r2SCAN+rVV10 predicts that Rb3La2ScTe6 [C2/m] has a mean Rb Bader volume of 30.1 Å³, a mean La Bader volume of 23.8 Å³, a mean Sc Bader volume of 12.5 Å³ and a mean Te Bader volume of 51.4 Å³. r2SCAN+U predicts that CuCoAs2O7 [P1] has a mean Cu Bader volume of 10.3 Å³, a mean Co Bader volume of 9.4 Å³, a mean As Bader volume of 7.5 Å³ and a mean O Bader volume of 13.9 Å³. r2SCAN+rVV10 predicts that Sn5BiSb4 [I4/mmm] has a mean Sn Bader volume of 26.0 Å³, a mean Bi Bader volume of 32.1 Å³ and a mean Sb Bader volume of 31.8 Å³. r2SCAN+rVV10 gives NH4NO3 [P-42_1m] a mean N Bader volume of 9.8 Å³, a mean H Bader volume of 2.5 Å³ and a mean O Bader volume of 14.5 Å³. r2SCAN gives Ti12CuGa3 [P4/mmm] a mean Ti Bader volume of 13.9 Å³, a mean Cu Bader volume of 21.4 Å³ and a mean Ga Bader volume of 22.9 Å³. r2SCAN gives ScZr3Mo8 [R3m] a mean Sc Bader volume of 11.1 Å³, a mean Zr Bader volume of 15.1 Å³ and a mean Mo Bader volume of 20.2 Å³. r2SCAN gives GdSb3O9 [P2_1/m] a mean Gd Bader volume of 14.1 Å³, a mean Sb Bader volume of 9.0 Å³ and a mean O Bader volume of 13.3 Å³. r2SCAN predicts that CaRhF6 [R-3] has a mean Ca Bader volume of 12.1 Å³, a mean Rh Bader volume of 10.4 Å³ and a mean F Bader volume of 15.6 Å³. r2SCAN+rVV10 predicts that Pb3O2(SO4) [P21/m] has a mean Pb Bader volume of 23.1 Å³, a mean S Bader volume of 3.6 Å³ and a mean O Bader volume of 14.6 Å³. r2SCAN+rVV10 predicts that B1 PbS has a mean Pb Bader volume of 24.4 Å³ and a mean S Bader volume of 28.1 Å³. r2SCAN+rVV10 gives Pd2IrTe6 [C2/m] a mean Pd Bader volume of 18.0 Å³, a mean Ir Bader volume of 20.2 Å³ and a mean Te Bader volume of 30.8 Å³. r2SCAN+rVV10 gives K2Zr7Cl18 [P-1] a mean K Bader volume of 23.0 Å³, a mean Zr Bader volume of 15.2 Å³ and a mean Cl Bader volume of 28.2 Å³. r2SCAN+rVV10 gives C16H18BrNO4 [P2_1] a mean C Bader volume of 9.2 Å³, a mean H Bader volume of 6.3 Å³, a mean O Bader volume of 15.8 Å³, a mean N Bader volume of 6.8 Å³ and a mean Br Bader volume of 38.4 Å³. r2SCAN gives NdIr3B2 [P6/mmm] a mean Nd Bader volume of 16.5 Å³, a mean Ir Bader volume of 17.2 Å³ and a mean B Bader volume of 7.1 Å³. r2SCAN predicts that ZrOF2 [Pnna] has a mean Zr Bader volume of 10.7 Å³, a mean O Bader volume of 19.8 Å³ and a mean F Bader volume of 16.5 Å³. r2SCAN+rVV10 predicts that AuIrBr4 [C2/c] has a mean Au Bader volume of 32.5 Å³, a mean Ir Bader volume of 16.4 Å³ and a mean Br Bader volume of 31.3 Å³. r2SCAN+U gives Sr3LaMn2W2O12 [P21] a mean Sr Bader volume of 16.0 Å³, a mean La Bader volume of 17.9 Å³, a mean Mn Bader volume of 9.5 Å³, a mean W Bader volume of 9.0 Å³ and a mean O Bader volume of 13.2 Å³. r2SCAN predicts that CdCr4Se8 [F-43m] has a mean Cd Bader volume of 20.8 Å³, a mean Cr Bader volume of 10.7 Å³ and a mean Se Bader volume of 28.5 Å³. r2SCAN+rVV10 gives CsAcCdTe3 [Cmcm] a mean Cs Bader volume of 40.6 Å³, a mean Cd Bader volume of 23.6 Å³, a mean Ac Bader volume of 27.1 Å³ and a mean Te Bader volume of 52.0 Å³. r2SCAN gives TiNi12Al3 [P4/mmm] a mean Ti Bader volume of 8.7 Å³, a mean Ni Bader volume of 12.8 Å³ and a mean Al Bader volume of 5.0 Å³. r2SCAN gives Ti2MoCo [P4/mmm] a mean Ti Bader volume of 10.2 Å³, a mean Mo Bader volume of 19.9 Å³ and a mean Co Bader volume of 17.4 Å³. r2SCAN predicts that Ag4Au2In [C2/m] has a mean Ag Bader volume of 18.1 Å³, a mean Au Bader volume of 21.9 Å³ and a mean In Bader volume of 20.2 Å³. r2SCAN+rVV10 gives Na2Y3AgSe6 [C2/m] a mean Na Bader volume of 9.2 Å³, a mean Ag Bader volume of 20.8 Å³, a mean Y Bader volume of 15.0 Å³ and a mean Se Bader volume of 35.2 Å³. r2SCAN gives ordered Zr0.5Ti0.5N [P4/mmm] a mean Zr Bader volume of 10.6 Å³, a mean Ti Bader volume of 8.6 Å³ and a mean N Bader volume of 12.2 Å³.